formula & system & theory & remark & total spin-up minus spin-down population of the In atoms [electrons] & total spin-up minus spin-down population of the O atoms [electrons] & total spin-up minus spin-down population of the Te atoms [electrons] \\
\hline
bixbyite In2O3 & Te substitutional on O, +1 charge state, S = 1/2, symmetry close to C1 & HSE06 & this charge is never the stable one & 0.13 & 0.51 & 0.36 \\